DFT results

Q: What does PBE give for phosphorus replacing tellurium (PTe) in Se3 Te1 W2 in P3m1 (1 of 4 replaced) (remark: doubtful: the moment doesn't fit the electron count, so bands are partly filled on this k-mesh)?
A: The net spin moment of the cell is 0.671 μB and the largest spin moment on one atom is 0.142 μB.

Task: estimate the PBE+D3(BJ) result for a neutral missing zirconium atom (VZr) in Hf1 Se6 Zr2 in P3̄m1 (calculated in a cell of 36 atoms) (remark: doubtful: the moment doesn't fit the electron count, so bands are partly filled on this k-mesh).
Answer: net spin moment of the cell 1.751 μB and largest spin moment on one atom 0.187 μB

Task: estimate the AM05 result for a neutral missing silicon atom (VSi) in Ge3 N8 Si3 in R3 (calculated in a cell of 28 atoms).
Answer: net spin moment of the cell 3.999 μB and largest spin moment on one atom 0.490 μB

Q: What does r²SCAN give for a neutral fluorine interstitial defect (Fᵢ) in In1 N5 Sc4 in R3̄m (calculated in a cell of 30 atoms) (remark: doubtful)?
A: The net spin moment of the cell is 0.400 μB and the largest spin moment on one atom is 0.091 μB.

Q: What does PBE+D3 give for a neutral missing barium atom (VBa) in Ba1 Cl4 Sr1 in P4/mmm (calculated in a cell of 24 atoms)?
A: The net spin moment of the cell is 1.931 μB and the largest spin moment on one atom is 0.201 μB.

Task: estimate the PBEsol result for a neutral missing sodium atom (VNa) (10-fold site) in Hg1 Na4 P2 in R3̄m (calculated in a cell of 28 atoms) (remark: doubtful).
Answer: net spin moment of the cell 0.213 μB and largest spin moment on one atom 0.015 μB

Task: estimate the TASK result for a neutral fluorine interstitial defect (Fᵢ) in Al2 In1 N3 in P3m1 (calculated in a cell of 36 atoms) (remark: doubtful).
Answer: net spin moment of the cell 0.251 μB and largest spin moment on one atom 0.051 μB

Task: estimate the PBE result for tin replacing tantalum (SnTa) in C14 Laves phase TaFe₂ (1 of 12 replaced) (remark: doubtful).
Answer: net spin moment of the cell 28.78 μB